{"formula": "BaReBi2", "sg": "I-4m2", "xc": "DFT-LDA", "calculated band-gap energy [eV]": 0.00}
{"formula": "chalcopyrite AgInTe2", "xc": "revPBE+D3(BJ)", "calculated band-gap energy [eV]": 0.22, "experiment": "band gap = 0.95 eV (chalcopyrite, thermal gap at 0 K)"}
{"formula": "NbMoGe2Si2", "sg": "Pm", "xc": "GGA-PBEsol", "calculated band-gap energy [eV]": 0.00}
{"formula": "orthorhombic ScTaO4", "sg": "Cmmm", "case": "on the lattice of VTaO4", "xc": "HSE03", "calculated band-gap energy [eV]": 3.91}
{"formula": "hexagonal NbMnB", "sg": "P-62m", "xc": "GGA-PBEsol", "calculated band-gap energy [eV]": 0.00}
{"formula": "GaAlN2", "sg": "P3m1", "xc": "PBE0@PBE", "calculated band-gap energy [eV]": 4.56}
{"formula": "rhombohedral InAlO3", "sg": "R3m", "case": "+1.6% uniaxial strain along [0001]", "xc": "HSE06@PBE", "calculated band-gap energy [eV]": 3.60}
{"formula": "hexagonal ordered AlSe0.5S0.5", "sg": "P-6m2", "xc": "r²SCAN", "calculated band-gap energy [eV]": 1.52}
{"formula": "cubic PbTiO3", "case": "started as Pm-3m", "xc": "GGA-PBE", "calculated band-gap energy [eV]": 1.70}
{"formula": "rhombohedral BaAl2HfO6", "sg": "R32", "xc": "PBE0", "calculated band-gap energy [eV]": 5.54}
{"formula": "cubic SrCo2", "sg": "Fd-3m", "xc": "DFT-LDA", "calculated band-gap energy [eV]": 0.00}
{"formula": "monoclinic HfGe2Si3N8", "sg": "C2", "case": "-3% biaxial strain in the (001) plane", "xc": "HSE06@PBE", "calculated band-gap energy [eV]": 3.13}